First-principles data

Q: What does r2SCAN on HSE06 geometries give for the Zr<sub>Al</sub>–O<sub>N</sub> pair in wurtzite AlN (charge 0, spin 1, about Cs symmetry, nucleus: Al with 3 N at 1.88 to 1.93 Å and 1 O at 1.97 Å, 2.76 Å from the atom with the most spin) (remark: the ground state is unsure; the isotropic part lacks core polarization)?
A: The isotropic ²⁷Al hyperfine coupling a is 31.8 MHz and the axial ²⁷Al hyperfine coupling b (A∥ = a + 2b) is 4.86 MHz.

Q: What does PBEsol on HSE06 geometries give for Na on Al's site in alpha-Al2O3 (space group R-3c) (charge 0, spin 1, about C1 symmetry, nucleus: Al with 6 O at 1.83 to 2.00 Å, 1.86 Å from the atom with the most spin, mean of 2 alike) (remark: the isotropic part lacks core polarization)?
A: The isotropic ²⁷Al hyperfine coupling a is -6.90 MHz and the axial ²⁷Al hyperfine coupling b (A∥ = a + 2b) is 0.37 MHz.